{"formula": "gas-phase protolysis Cu(acac)2 + HN(CH3)2 → Cu(N(CH3)2)(acac) + Hacac", "case": "Hacac: acetylacetone (enol), acac: acetylacetonate", "xc": "transition-state theory with Eckart tunneling on PBE0-D3(BJ)//ωB97X-D3(BJ)", "remark": "the same calculation in ωB97M-V missed its lab check on rates", "log10 of the rate constant in cm³ molecule⁻¹ s⁻¹ (100 °C, high-pressure limit)": -23.8, "log10 of the rate constant in cm³ molecule⁻¹ s⁻¹ (200 °C, high-pressure limit)": -21.7, "log10 of the rate constant in cm³ molecule⁻¹ s⁻¹ (300 °C, high-pressure limit)": -20.3, "log10 of the rate constant in cm³ molecule⁻¹ s⁻¹ (400 °C, high-pressure limit)": -19.3}